DFT results

r2SCAN meta-GGA gives LaNi$_{2}$Al$_{9}$ (space group I4$_{1}$/amd) a La 5d projected DOS at the Fermi level (states/eV per La atom) of 0.60, a La 4f projected DOS at the Fermi level (states/eV per La atom) of 0.21, a Ni 3d projected DOS at the Fermi level (states/eV per Ni atom) of 0.39 and an Al 3p projected DOS at the Fermi level (states/eV per Al atom) of 0.22. r2SCAN meta-GGA predicts that TlCu(SeO$_{4}$)$_{2}$ (space group R-3) has an E_above_hull of 50 meV per atom, a cohesive energy of 3.50 eV per atom, a ρ of 5.21 g/cm3 and a spin-orbit-corrected formation energy per atom of -0.666 eV per atom.